Compound, Space group, observed, Functional, Result
BaMnVF7, C2/c, -, HSE06 hybrid DFT, computed E_g^dir 3.38 eV
Cd3O2Cl2, P2_1/c, -, HSE06 hybrid DFT, computed E_g^dir 2.84 eV; computed band gap with SOC 2.68 eV
CsK2In3Cl6, C2/m, -, HSE06 hybrid DFT, computed E_g^dir 3.63 eV; computed band gap with SOC 3.29 eV
K2SeBr4, I4/mmm, -, r2SCAN+rVV10, computed E_g^dir 2.05 eV
clinopyroxene ZnSiO3, -, -, GW (G₀W₀@r2SCAN), computed E_g^dir 6.86 eV; VBM quasiparticle weight Z 0.80; QP weight at the CBM 0.86; computed band gap with SOC 6.63 eV; computed SOC-corrected minimum direct gap 6.86 eV
C4H9NO3, P2_12_12_1, -, r2SCAN+rVV10, computed E_g^dir 5.62 eV
Ac3Cu2RhO9, C2/m, -, HSE06 hybrid DFT, computed E_g^dir 1.15 eV
Bi2O3, P-42_1c, "band gap 2.58 eV (β, tetragonal)", HSE06 hybrid DFT, computed E_g^dir 2.68 eV; computed band gap with SOC 2.49 eV; computed SOC-corrected minimum direct gap 2.49 eV
gamma-Y2Si2O7, P2_1/c, -, HSE06 hybrid DFT, computed E_g^dir 6.79 eV; computed band gap with SOC 6.73 eV
MnNbO4, I-4m2, -, HSE06 hybrid DFT, computed E_g^dir 2.10 eV
Li2VI4, Cmmm, -, HSE06 hybrid DFT, computed E_g^dir 3.92 eV; computed band gap with SOC 3.79 eV
VFe4AlSi2, R-3m, -, HSE06 hybrid DFT, computed E_g^dir 1.71 eV; computed band gap with SOC 1.41 eV
TlF, P4/nmm, -, HSE06 hybrid DFT, computed E_g^dir 3.85 eV; computed band gap with SOC 3.46 eV; computed SOC-corrected minimum direct gap 3.70 eV
Cs4NpF10, I4/m, -, HSE06 hybrid DFT, computed E_g^dir 1.70 eV
C14H13BrF4N2O, P-1, -, HSE06 hybrid DFT, computed E_g^dir 4.09 eV; computed band gap with SOC 4.07 eV
Ba3Cr2PuO9, P-3m1, -, r2SCAN+U, computed E_g^dir 0.68 eV; computed band gap with SOC 0.58 eV